Cs2RbPbBr5 [Immm] was studied in r2SCAN+rVV10 shifted to the HSE06 gap, where its direct absorption edge (α = 1 μm⁻¹) equals 3.46 eV, its theoretical absorption onset relative to the band gap equals 0.09 eV, its direct absorption edge (α = 10 μm⁻¹) equals 3.46 eV, its direct optical absorption coefficient α at λ = 589 nm equals 0.00 per μm and its limiting efficiency of a 0.5-micrometre-thick solar cell based on the direct absorption spectrum equals 1.4 %.